Simulation summary

[r2SCAN+rVV10] ordered Ba₀.₅Sr₀.₅TaNS₂ in I4mm: enthalpy of formation = -1.6 eV per atom